{"formula": "subsurface interstitial O under the Si-terminated tetragonal MoSi2(112) surface", "case": "the most weakly bound atom of an adsorbed layer of 9.7 O atoms/nm² (8 per cell), with the others left on the surface, most stable site up to 2.15 Å deep", "xc": "rev-vdW-DF2", "remark": "the layer reconstructs the surface, and other reconstructions may be lower; a whole plane shifted sideways, so it may depend on the slab's size; metastable, as a structure with a displaced host atom lies over 1 eV lower", "maximum host-atom displacement induced by all O atoms in the cell [angstrom]": 1.71, "lattice distortion energy of the host per cell, induced by all O atoms together [eV]": 5.46}
{"formula": "wurtzite ZnO", "sg": "P63mc", "case": "Ag on Zn's site next to Ga on Zn's site, charge +1, spin 1/2, about C1 symmetry, nucleus: O with 3 Zn at 1.97 to 1.99 Å and 1 Ag at 2.15 Å, 2.15 Å from the atom with the most spin", "xc": "hybrid DFT (HSE06)", "smallest-magnitude principal value of the ¹⁷O hyperfine tensor [MHz]": -15.0, "oxygen-17 hyperfine interaction tensor eigenvalue with the middle absolute value [MHz]": -15.1, "principal component of A(¹⁷O) with the largest absolute value [MHz]": -124, "core-polarisation term of the isotropic ¹⁷O HFCC [MHz]": 31.1}
{"formula": "HfZrO4 (HZO)", "sg": "Pc, no. 7", "case": "O interstitial (O_i), polar orthorhombic phase, Hf and Zr in alternate (001) planes, charge -2, C1 symmetry, atom: the defect's O, with 3 Zr, 1 Hf and 5 O as neighbours", "xc": "DFT (r2SCAN)", "largest principal self-force constant with all other atoms frozen [eV/Å²]": 23.8, "on-site force constant along the intermediate principal axis (all other atoms fixed) [eV/Å²]": 19.0, "minimum principal value of the onsite force-constant tensor Φ_ii (all other atoms clamped) [eV/Å²]": 10.3}
{"formula": "the aqueous cleavage of the Si-O bond of Si(NH2)2(OH)-OSiH3 (a cluster model of silicon oxynitride) by HF with H3PO4", "case": "3 further explicit waters, etchant at 1 mol/L, its parts already together, associative path", "xc": "B3LYP-D4/C-PCM", "remark": "this method missed its lab check; probably overstates the barrier, as another protonated group would leave first", "ΔG at 25 °C from the lower to the upper of the two points defining the ωB97M-V barrier [kJ mol⁻¹]": 63.1}
{"formula": "the intermediate in the aqueous cleavage of the Si-Si bond of Si(SiH3)2F-SiH3 (a cluster model of silicon) by OH⁻ with N(CH3)4⁺", "case": "3 further explicit waters, etchant at 1 mol/L, its parts already together, associative path; at this point: adduct", "xc": "B3LYP-D4/C-PCM", "interatomic distance r(Si-Si) for the bond to the departing group [angstrom]": 2.349, "d(Si–O) of the new bond [angstrom]": 1.837, "angle θ between the newly formed bond and the bond to the leaving group (LG) [deg]": 93}
{"formula": "wurtzite gallium nitride", "sg": "P63mc, no. 186", "case": "complex formed by Cd on the Ga site and Mn on the Ga site (Cd_Ga–Mn_Ga), charge -1, spin 2, about Cs symmetry, nucleus: Cd with 4 N at 2.17 to 2.22 Å, part of the defect, 3.1 Å from the atom with the most spin", "xc": "r2SCAN on HSE06 geometries", "atomic spin population (Voronoi partitioning) [electrons]": 0.002}
{"formula": "bilayer of GaSe-type In2SSe (S-In-In-Se from the bottom) on GaSe-type In2SSe (Se-In-In-S from the bottom) midway between AbbA BccB and AbbA CaaC stacking", "case": "sites lettered from the bottom, anions in capitals", "xc": "optB86b-vdW", "remark": "not checked against measurements; sensitive to the choice of valence shells", "energy referenced to the AbbA BccB configuration [meV per unit cell]": 23.14, "d_int (distance between the layers' facing atomic planes) [angstrom]": 3.047}
{"formula": "rutile (titanium dioxide)", "case": "Cu on the Ti site (Cu_Ti), net spin 2 μB at charge -1 and 1 μB at charge -2", "xc": "r2SCAN + one-dimensional multiphonon theory with HSE06 coupling", "remark": "depends on the cell's size; the host also self-traps holes; from an extrapolated curve; other routes probably dominate; such values missed their lab check badly, and real capture can be far faster", "direct MPE hole capture cross section at 300 K (initial charge -2) [cm²]": 4.5e-18}